Calculated properties

1. D023 MnPd<sub>3</sub> (I4/mmm, No. 139), -3% biaxial strain parallel to (001): PBEsol density of states within about 0.2 eV of the Fermi level 0.915 states/eV per atom, spin polarisation near the Fermi level -3.95 %, largest spin moment on one atom 3.839 μB, energy relative to the unstrained cell 16.24 meV/atom, mean in-plane stress, positive in tension -6.700 GPa; vs experiment: unstrained MnPd3 (tetragonal, I4/mmm): ordered moment 4.1 μB (for Mn, 77 K)
2. Zr<sub>4</sub>Pt<sub>2</sub>NiPd (Pm, No. 6), +1.6% biaxial strain parallel to (001): r2SCAN density of states within about 0.2 eV of the Fermi level 0.705 states/eV per atom, energy relative to the unstrained cell 4.849 meV/atom, mean in-plane stress, positive in tension 2.623 GPa
3. FeIr<sub>6</sub>Cu (P4/mmm, No. 123), -1.2% uniaxial deformation along [110]: HSE06 density of states within about 0.2 eV of the Fermi level 0.639 states/eV per atom, spin polarisation near the Fermi level -20.54 %, largest spin moment on one atom 3.606 μB
4. TaAs (P6<sub>3</sub>/mmc, No. 194): SCAN density of states within about 0.2 eV of the Fermi level 0.483 states/eV per atom, mean Fermi velocity 5.190 10⁵ m/s
5. BaSc<sub>2</sub>FeO<sub>6</sub> (R-3, No. 148), shear strain of +0.75% between the [0001] and [1-100] directions: PBEsol density of states within about 0.2 eV of the Fermi level 0.550 states/eV per atom, spin polarisation near the Fermi level -100 %, largest spin moment on one atom 1.600 μB, energy relative to the unstrained cell 0.086 meV/atom, shear stress 0.296 GPa
6. CsKRhF6 (P3m1), +4.5% shear strain between [0001] and [1-100]: PBEsol density of states within about 0.2 eV of the Fermi level 0.862 states/eV per atom, spin polarisation near the Fermi level -98.75 %, largest spin moment on one atom 0.531 μB, energy relative to the unstrained cell 0.844 meV/atom, shear stress 0.330 GPa
7. Zr<sub>4</sub>MoN<sub>5</sub> (R-3m, No. 166): PBEsol density of states within about 0.2 eV of the Fermi level 0.443 states/eV per atom
8. 1T-MoSe<sub>2</sub>: HSE06+D3(BJ) density of states within about 0.2 eV of the Fermi level 0.307 states/eV per atom, mean Fermi velocity 4.688 10⁵ m/s
9. BaCa<sub>2</sub>Al (Cmcm, No. 63), same cell size and shape as BaCa<sub>2</sub>Sn: PBEsol density of states within about 0.2 eV of the Fermi level 1.154 states/eV per atom, shear modulus (Hill average) 9.04 GPa, Young's modulus (Hill average) 23.53 GPa, Poisson's ratio (Hill average) 0.301, longitudinal speed of sound in a polycrystal 3.459 km/s, transverse speed of sound in a polycrystal 1.844 km/s
10. Ti2HfMoC4 (C2/m): PBEsol density of states within about 0.2 eV of the Fermi level 0.327 states/eV per atom, shear modulus (Hill average) 202.1 GPa, Young's modulus (Hill average) 490.0 GPa, Poisson's ratio (Hill average) 0.212, longitudinal speed of sound in a polycrystal 8.173 km/s, transverse speed of sound in a polycrystal 4.938 km/s
11. PbSiGe6 (I-4): GFN1-xTB (tight binding) density of states within about 0.2 eV of the Fermi level 0.041 states/eV per atom
12. ordered Mg<sub>0.5</sub>Zn<sub>0.5</sub>La<sub>2</sub>Ag (R-3m, No. 166), -0.5% uniaxial deformation along [0001]: r2SCAN+D3(BJ)-ATM density of states within about 0.2 eV of the Fermi level 1.013 states/eV per atom, energy relative to the unstrained cell 0.156 meV/atom, uniaxial stress, positive in tension -0.343 GPa